{"compound": "freestanding Hf0.5Zr0.5O2 membrane with (111) faces and 5 cation layers, derived from the monoclinic P21/c polymorph", "system": "Hf and Zr ordered on alternate planes, 1 peroxide-forming O added to each side of the 49 Å² slab cell", "method": "r²SCAN+rVV10", "remark": "not checked against measurements", "interlayer spacing between cation layers 1 and 2 (numbered from the surface with the higher vacuum level) [Å]": 2.817, "interlayer spacing between cation layers 2 and 3 (numbered from the surface with the higher vacuum level) [Å]": 2.834, "interlayer spacing between cation layers 3 and 4 (numbered from the surface with the higher vacuum level) [Å]": 2.833, "interlayer spacing between cation layers 4 and 5 (numbered from the surface with the higher vacuum level) [Å]": 2.821}